Simulation summary

r2SCAN+SOC gives Bi2S6Sr (P-31m) (+2% uniaxial strain along [1-100], other dimensions held) a strain energy per atom of 2.439 meV atom⁻¹ and a uniaxial stress σ (positive in tension) of 1.343 GPa.
Stillinger-Weber (force field) predicts that ordered HgSe0.5Te0.5 (P3m1) (+2.25% uniaxial strain along [1-100]) has a strain energy per atom of 2.182 meV atom⁻¹ and a uniaxial stress σ (positive in tension) of 1.016 GPa.
r2SCAN+D3(BJ) predicts that ordered Al0.5In0.5SiS3 (Cm) (-1.2% uniaxial strain along [100]) has a strain energy per atom of 0.462 meV atom⁻¹ and a uniaxial stress σ (positive in tension) of -0.603 GPa.
PBEsol predicts that delafossite CuGaO2 (R-3m) (+0.8% uniaxial strain along [0001]) has a strain energy per atom of 0.889 meV atom⁻¹ and a uniaxial stress σ (positive in tension) of 3.393 GPa.
SevenNet-0 (machine-learned potential) predicts that Cu5Pd3 (Cmmm) (+1.6% uniaxial strain along [001]) has a strain energy per atom of 0.854 meV atom⁻¹ and a uniaxial stress σ (positive in tension) of 1.290 GPa.
PBEsol predicts that CdHgSe2 (Cm) (+1.5% biaxial strain in the (001) plane) has a strain energy per atom of 2.213 meV atom⁻¹ and an avg. in-plane stress (+ = tension) of 0.840 GPa.
MACE-MPA-0+D3(BJ) (machine-learned potential) gives InSbS4 (P2/m) (-1.5% uniaxial strain along [010]) (remark: doubtful: it relaxed to a cell whose proportions differ from the given one's by over 8%) a strain energy per atom of 1.531 meV atom⁻¹ and a uniaxial stress σ (positive in tension) of -1.515 GPa.
r2SCAN+D3(BJ)+SOC gives BaO7Te2Zn (Ama2) (-1% biaxial strain in the (001) plane) a strain energy per atom of 1.868 meV atom⁻¹ and an avg. in-plane stress (+ = tension) of -2.155 GPa.
r2SCAN gives In2GaAlSe4 (C2) (+3% biaxial strain in the (001) plane) a strain energy per atom of 3.261 meV atom⁻¹ and an avg. in-plane stress (+ = tension) of 0.019 GPa.
MACE-MPA-0 (machine-learned potential) predicts that Co4Si (I4/m) (-1% uniaxial strain along [001]) has a strain energy per atom of 0.534 meV atom⁻¹ and a uniaxial stress σ (positive in tension) of -1.599 GPa.
PBEsol predicts that O2RbSc (P63/mmc) (+2% uniaxial strain along [1-100]) has a strain energy per atom of 3.396 meV atom⁻¹ and a uniaxial stress σ (positive in tension) of 3.760 GPa.
PBEsol predicts that rock-salt gallium mononitride (+1% uniaxial strain along [001]) has a strain energy per atom of 0.674 meV atom⁻¹ and a uniaxial stress σ (positive in tension) of 2.342 GPa.
Stillinger-Weber (force field) gives sphalerite (zinc monosulfide) (-1% biaxial strain in the (111) plane) a strain energy per atom of 1.392 meV atom⁻¹ and an avg. in-plane stress (+ = tension) of -1.210 GPa.
r2SCAN predicts that FeSi-type ruthenium monosilicide (-0.5% uniaxial strain along [110]) has a strain energy per atom of 0.314 meV atom⁻¹ and a uniaxial stress σ (positive in tension) of -1.545 GPa.
PBEsol predicts that antiperovskite OSnSr3 (Pm-3m) (-1.6% uniaxial strain along [001]) has a strain energy per atom of 1.907 meV atom⁻¹ and a uniaxial stress σ (positive in tension) of -1.486 GPa.
PET-OMat-S (machine-learned potential) predicts that La4O (Pm-3m) (-2.4% biaxial strain in the (110) plane) has a strain energy per atom of 9.012 meV atom⁻¹ and an avg. in-plane stress (+ = tension) of -2.191 GPa.
HSE06 gives AgCd2Fe (P4/mmm) (+1% biaxial strain in the (001) plane) (remark: doubtful) a strain energy per atom of 0.899 meV atom⁻¹ and an avg. in-plane stress (+ = tension) of 0.275 GPa.
Tersoff (force field) gives SiO2 (silicon(IV) oxide) (Ibam) (-3.6% uniaxial strain along [100], other dimensions held) a strain energy per atom of 4.387 meV atom⁻¹ and a uniaxial stress σ (positive in tension) of -2.701 GPa.
CHGNet 0.3.0+D3(BJ) (machine-learned potential) predicts that Be5MgS2Te4 (P3m1) (+3% uniaxial strain along [0001]) has a strain energy per atom of 5.381 meV atom⁻¹ and a uniaxial stress σ (positive in tension) of 2.849 GPa.
PBEsol gives Ca2NI (P63/mmc) (+3% biaxial strain in the (10-10) plane, other dimensions held) a strain energy per atom of 15.05 meV atom⁻¹ and an avg. in-plane stress (+ = tension) of 3.390 GPa.
SevenNet-l3i5 (machine-learned potential) gives Co3NiRh2 (C2/m) (+1% uniaxial strain along [001]) a strain energy per atom of 0.493 meV atom⁻¹ and a uniaxial stress σ (positive in tension) of 1.329 GPa.
PET-OMAD-S (machine-learned potential) gives ordered ZnS0.5Se0.5 (P3m1) (+1% biaxial strain in the (0001) plane) a strain energy per atom of 1.807 meV atom⁻¹ and an avg. in-plane stress (+ = tension) of 1.368 GPa.
r2SCAN predicts that Cu2InGaTe4 (I-42m) (+1% biaxial strain in the (001) plane) has a strain energy per atom of 1.175 meV atom⁻¹ and an avg. in-plane stress (+ = tension) of 0.647 GPa.
GFN1-xTB (tight binding) predicts that ordered In0.75Al0.25P (R3m) (+2.25% shear strain between [11-20] and [0001]) has a strain energy per atom of 0.951 meV atom⁻¹ and a σ_shear of 0.540 GPa.